DFT results

Ta4Nb5Mo in P4/mmm
functional: DFT (r2SCAN)
mean atomic volume: 17.8 A^3/atom

HgInSBr in P3m1
functional: r2SCAN+rVV10
Vzz at the In nucleus: -10.2 ×10²¹ V/m²
EFG asymmetry parameter η at the In site: 0.00
In quadrupolar coupling magnitude: 190 MHz
frequency of the uppermost In NQR line: 31.7 MHz
Vzz at the S nucleus: -5.46 ×10²¹ V/m²
EFG asymmetry parameter η at the S site: 0.00

K₂Pu₂TiS₆ in C2/m, No. 12
functional: hybrid DFT (HSE06)
computed Eg^dir: 1.40 eV

LaMg₆In₂ in P4/mmm, No. 123
functional: DFT (r2SCAN)
electronic density of states at the Fermi level N(EF): 0.36 per eV per atom

BaSn₂BrF₅ in P4/nmm, No. 129
functional: DFT (r2SCAN)
band gap Eg neglecting spin-orbit coupling (r2SCAN): 2.96 eV

Ni₂Fe₃Sn(PO₄)₆ in R3, No. 146
functional: r2SCAN+U
plasma energy ħω_p: 0.78 eV
rms electron group velocity at EF: 0.99 ×10⁵ m/s
bulk resistivity × electron mean free path: 85.3 ×10⁻¹⁶ Ω m²
smallest principal plasma frequency: 0.51 eV
Drude plasma energy (maximum over directions): 0.89 eV
ρλ along the most favorable axis: 69.9 ×10⁻¹⁶ Ω m²

TiMoSb₄ in Cm, No. 8
functional: DFT (r2SCAN)
Vzz at the Ti nucleus: -2.72 ×10²¹ V/m²
EFG asymmetry parameter η at the Ti site: 0.15
Ti quadrupolar coupling magnitude: 16.3 MHz
frequency of the uppermost Ti NQR line: 3.48 MHz
Vzz at the Mo nucleus: -7.07 ×10²¹ V/m²
EFG asymmetry parameter η at the Mo site: 0.78

Sr3Pd4Bi4 in Immm
functional: r2SCAN+rVV10
plasma energy ħω_p: 3.38 eV
rms electron group velocity at EF: 4.92 ×10⁵ m/s
bulk resistivity × electron mean free path: 22.7 ×10⁻¹⁶ Ω m²
smallest principal plasma frequency: 2.65 eV
Drude plasma energy (maximum over directions): 3.90 eV
ρλ along the most favorable axis: 18.7 ×10⁻¹⁶ Ω m²

Hf6CoAl2 in P-62m
functional: DFT (r2SCAN)
elastic shear modulus: 70.0 GPa
tensile modulus: 177 GPa
Poisson ratio: 0.26
theoretical density: 11.3 g/cm3
incompressibility K: 124 GPa
universal elastic anisotropy (AU): 0.05

La₂CuRhO₆ in P2₁/m, No. 11
functional: r2SCAN+U
mean atomic volume: 12.4 A^3/atom

ZrNb(PO₄)₃ in R3c, No. 161
functional: DFT (r2SCAN)
hole effective mass mh* in the (001) plane: 5.9 mₑ
hole effective mass along [001]: 5.3 mₑ

Mo₄Al₃ in I4/mmm, No. 139
functional: DFT (r2SCAN)
reflectance trough wavelength: 720 nm
reflectance at the dip minimum: 48 %

LiYPaSe₄ in Imma, No. 74
functional: r2SCAN+rVV10
m*_DOS (electrons): 1.6 mₑ
conduction band effective density of states Nc at 300 K: 5e+19 cm⁻³
CB1–CB2 separation within the CBM spin channel: 0.00 eV
density-of-states mass md* for holes: 23 mₑ
valence-band effective DOS at 300 K: 2.8e+21 cm⁻³
separation of the two highest valence bands in the VBM spin channel: 0.00 eV

NiPd₄Au₃ in I4/mmm, No. 139
functional: DFT (r2SCAN)
plasma energy ħω_p: 5.22 eV
rms electron group velocity at EF: 5.23 ×10⁵ m/s
bulk resistivity × electron mean free path: 11.6 ×10⁻¹⁶ Ω m²
smallest principal plasma frequency: 5.13 eV
Drude plasma energy (maximum over directions): 5.27 eV
ρλ along the most favorable axis: 11.1 ×10⁻¹⁶ Ω m²

Tl2PaSbO6 in Fm-3m
functional: DFT (r2SCAN)
splitting of the top two valence bands: 0.42 eV

InSnSbSe in R3m, No. 160
functional: r2SCAN+rVV10
ε″ (interband, 3 eV): 14
ε″ (interband, 5 eV): 9.1

Y₂Rh₄ZnGa₃ in P4̄m2, No. 115
functional: DFT (r2SCAN)
Rh–Ga nearest-neighbor distance: 2.42 Å
Rh–Zn nearest-neighbor distance: 2.47 Å
Y–Rh nearest-neighbor distance: 3.17 Å

Ti3IrAl2C in Fd-3m
functional: DFT (r2SCAN)
real permittivity ε′ at 633 nm: 2.4
imaginary part of the dielectric constant at a wavelength of 633 nm: 18

Sm₃Os₂O₁₀ in P1̄, No. 2
functional: DFT (r2SCAN)
mean atomic volume: 12.4 A^3/atom

C₇H₇N₅O₂S in P1̄, No. 2
functional: r2SCAN+rVV10
average QTAIM charge of C: 0.21 e
average QTAIM charge of H: 0.20 e
average QTAIM charge of O: -1.40 e
average QTAIM charge of N: -0.65 e
average QTAIM charge of S: 3.19 e

Y2Ni3RuGa4 in P-4m2
functional: DFT (r2SCAN)
electronic density of states at the Fermi level N(EF): 0.49 per eV per atom

MgNi₂In₄ in R3̄m, No. 166
functional: DFT (r2SCAN)
hyperbolic bandwidth: 0.00 eV
mean imaginary part of the interband dielectric function from 800 to 2500 nm: 37

MgAl₅ in Amm2, No. 38
functional: DFT (r2SCAN)
hyperbolic bandwidth: 0.00 eV
mean imaginary part of the interband dielectric function from 800 to 2500 nm: 94

LaNiPtAl₂ in P4/nmm, No. 129
functional: DFT (r2SCAN)
CIELAB lightness L*: 79
a* (CIELAB colour): 4
CIELAB b* (+ yellow, − blue): 6
CIELAB chroma C*: 8

D023 hafnium trialuminide
functional: DFT (r2SCAN)
closest Al–Al contact distance: 2.81 Å
Hf–Al nearest-neighbor distance: 2.81 Å

NbSe₂S in P2₁/m, No. 11
functional: r2SCAN+rVV10
CIELAB lightness L*: 69
a* (CIELAB colour): 1
CIELAB b* (+ yellow, − blue): 9
CIELAB chroma C*: 9

Ag₂ZnSiTe₄ in I4̄2m, No. 121
functional: r2SCAN+rVV10 shifted to the HSE06 gap
refractive index n (λ → ∞): 3.01
high-frequency dielectric constant: 9.03
n at 589 nm: 3.20
Δn(λ → ∞): 0.088
birefringence at 589 nm: 0.620
energy at which direct absorption first reaches 1 per micrometre: 1.01 eV

YRh4Zn8 in I4/mmm
functional: DFT (r2SCAN)
number of electrons in occupied 4d states per Y atom: 2.4
yttrium 4d band centre (filled states only, Fermi level at zero): -2.80 eV
number of electrons in occupied 4d states per Rh atom: 8.7
rhodium 4d band centre (filled states only, Fermi level at zero): -2.46 eV
number of electrons in occupied 3d states per Zn atom: 10
zinc 3d band centre (filled states only, Fermi level at zero): -7.41 eV

Ba₃LaY₂Te₆ in C2/m, No. 12
functional: r2SCAN+rVV10
C46: 19.0 GPa

ZrTiAs₂ in P6̄m2, No. 187
functional: DFT (r2SCAN)
ε″ (interband, 0.5 eV): 56
ε″ (interband, 0.75 eV): 45
ε″ (interband, 1 eV): 36
ε″ (interband, 1.25 eV): 32
ε″ (interband, 1.5 eV): 24
ε″ (interband, 2 eV): 14

Ca2Ga3Si in Cm
functional: DFT (r2SCAN)
number of electrons in occupied 4s states per Ga atom: 1.2
gallium 4s band centre (filled states only, Fermi level at zero): -6.52 eV
number of electrons in occupied 4p states per Ga atom: 2.5
gallium 4p band centre (filled states only, Fermi level at zero): -3.15 eV
number of electrons in occupied 3p states per Si atom: 3.2
silicon 3p band centre (filled states only, Fermi level at zero): -3.22 eV

LiY₂Ti₂O₅S₂ in Immm, No. 71
functional: DFT (r2SCAN)
K0: 137 GPa